{"compound": "Pt1 Ru2", "space_group": "P-3m1", "method": "DFT-r2SCAN", "ħω_p [eV]": 8.14, "vF,rms [×10⁵ m/s]": 6.07, "ρ0λ product [×10⁻¹⁶ Ω m²]": 4.72, "min. plasma freq. [eV]": 6.12, "largest principal value of ωp [eV]": 8.98, "electrical resistivity times electron mean free path (ρ·λ) for transport along the best axis [×10⁻¹⁶ Ω m²]": 3.88}
{"compound": "siegenite (Ni2CoS4)", "method": "DFT-r2SCAN", "average Bader volume per Ni atom [Å^3]": 9.4, "average Bader volume per Co atom [Å^3]": 12.2, "average Bader volume per S atom [Å^3]": 19.1}
{"compound": "Cu3 Pd2 Sc1", "space_group": "C2/c", "method": "DFT-r2SCAN", "interband part of Im ε(ω) at a photon energy of 3 eV": 14, "interband part of Im ε(ω) at a photon energy of 5 eV": 7.4}
{"compound": "Ca3 Fe2 Ge4", "space_group": "C2/m", "method": "DFT-r2SCAN", "ħω_p [eV]": 2.33, "vF,rms [×10⁵ m/s]": 3.56, "ρ0λ product [×10⁻¹⁶ Ω m²]": 33.7, "min. plasma freq. [eV]": 1.42, "largest principal value of ωp [eV]": 3.03, "electrical resistivity times electron mean free path (ρ·λ) for transport along the best axis [×10⁻¹⁶ Ω m²]": 19.3}
{"compound": "Cr8 Ga1 S16 Zn3", "space_group": "R3m", "method": "DFT-r2SCAN", "Zn 3d orbital occupancy per atom": 10, "barycentre of the filled part of the Zn 3d band referenced to the Fermi energy [eV]": -8.21, "Ga 4s orbital occupancy per atom": 1.0, "barycentre of the filled part of the Ga 4s band referenced to the Fermi energy [eV]": -9.26, "Ga 4p orbital occupancy per atom": 1.6, "Cr 3d orbital occupancy per atom": 4.7}
{"compound": "BaCuInF7", "space_group": "C2/c", "method": "DFT-HSE06", "computed smallest direct band-gap energy Eg,dir [eV]": 5.42}
{"compound": "Cl2 Cu1 N4 S4", "space_group": "Pnma", "method": "r²SCAN+rVV10", "average on-site plus induced spin moment μs per Cu [Bohr magnetons]": 1}
{"compound": "Ca6 Ga1 Si2", "space_group": "Immm", "method": "DFT-r2SCAN", "electron population outside the atomic regions per formula unit": 0.59}
{"compound": "Au1 Ba1 La1 S1 Se2", "space_group": "Cmcm", "method": "r²SCAN+rVV10", "magnitude of the La quadrupole coupling constant [MHz]": 17.1, "highest La NQR frequency [MHz]": 3.35, "selenium electric field gradient (Vzz) [×10²¹ V/m²]": 20.4, "ηQ(Se)": 0.05, "sulfur electric field gradient (Vzz) [×10²¹ V/m²]": -7.74, "ηQ(S)": 0.98}
{"compound": "LaPt3Au2", "space_group": "P6/mmm", "method": "DFT-r2SCAN", "volume [Å³/atom]": 19.6}
{"compound": "Au1 Fr2 I7", "space_group": "I4/mmm", "method": "r²SCAN+rVV10", "average Bader volume per Fr atom [Å^3]": 50.3, "average Bader volume per Au atom [Å^3]": 21.7, "average Bader volume per I atom [Å^3]": 48.0}
{"compound": "Ag1 Bi1 Mo2 O8", "space_group": "I-4", "method": "DFT-r2SCAN", "electron effective mass [m₀]": 1.70}